Simulation summary

Q: What does r²SCAN+rVV10 give for the reaction In-O + H2 → In-H + H-O of one molecule with one In-O bond in vitreous In₂O₃ (at one 2.05 Å bond picked for a low product, with the attacked In bonded to 5 O, and the leaving O to 3 In at angles of 100° and 141° to the bond, at the transition state) (remark: a learned potential made the glass; reducing the cations instead may be far more favourable; the attacked bond doesn't fully break)?
A: The imaginary frequency (rest of the glass fixed) is 593 1/cm, the leaving-group distance d(In–O_lg) at the attacked In is 2.18 Å, the In–H distance (attacked atom to the molecule's attacking atom) is 2.50 Å, the d(H_attacking–H_transferred) is 0.95 Å and the distance between the leaving-group oxygen and the transferring hydrogen is 1.24 Å.

Task: estimate the r²SCAN+rVV10 result for the reaction Si-O + H2 → Si-H + H-O of one molecule with one Si-O bond in amorphous Al2SiO5 (at one 1.61 Å bond picked for a low product, with the attacked Si bonded to 4 O, and the leaving O to 1 Si and 1 Al at an angle of 113° to the bond, at the transition state) (remark: a learned potential made the glass; other bonds change too; the highest of 2 saddles).
Answer: imaginary frequency (rest of the glass fixed) 1250 1/cm, leaving-group distance d(Si–O_lg) at the attacked Si 1.73 Å, Si–H distance (attacked atom to the molecule's attacking atom) 1.79 Å, d(H_attacking–H_transferred) 1.08 Å and distance between the leaving-group oxygen and the transferring hydrogen 1.18 Å

Task: estimate the r²SCAN+rVV10 result for the reaction Si-N + CH3OH → Si-OCH3 + H-N of one molecule with one Si-N bond in non-crystalline SiBCN with 8 atom % H (represented by Si₂₈B₂₄N₅₄C₈H₁₀) (transition state for attack at the Si of one SiN4 unit, on a typical 1.78 Å bond whose leaving N is shared by 3 Si at 111° and 122° to it) (remark: the glass is a bond-switching model; other bonds change too).
Answer: imaginary frequency (rest of the glass fixed) 1116 1/cm, leaving-group distance d(Si–N_lg) at the attacked Si 2.00 Å, distance from the molecule-derived O to the attacked Si site 1.95 Å, distance of the transferred hydrogen atom from the molecule's oxygen atom 1.17 Å and distance between the leaving-group nitrogen and the transferring hydrogen 1.36 Å

Q: What does r²SCAN+rVV10 give for the reaction Ge-Se + HCl → Ge-Cl + H-Se of one molecule with one Ge-Se bond in vitreous GeSe₂ (at the saddle point for breaking a typical 2.36 Å bond between the Ge under attack (4 Se neighbors) and the leaving Se (2 Ge neighbors, bond angle 102°)) (remark: a learned potential made the glass)?
A: The imaginary frequency (rest of the glass fixed) is 315 1/cm, the leaving-group distance d(Ge–Se_lg) at the attacked Ge is 2.57 Å, the distance from the molecule-derived Cl to the attacked Ge site is 2.67 Å, the distance of the transferred hydrogen atom from the molecule's chlorine atom is 1.80 Å and the distance between the leaving-group selenium and the transferring hydrogen is 1.58 Å.